Computed values

Q: What does HSE06 at r2SCAN's lattice give for the F-B pair (F_i–B_C) in 4H-silicon carbide (4H polytype, charge state +1, point group Cs)?
A: The bond length B-F (at the defect) is 1.425 Å.